First-principles data

r2SCAN run on two-dimensional TiOBr2 monolayer with the NbOI2-type lattice, in a form with no polar shift, on the polar form's lattice (remark: not checked against measurements) finished: energy relative to the polar phase = 230.62 meV per 8-atom cell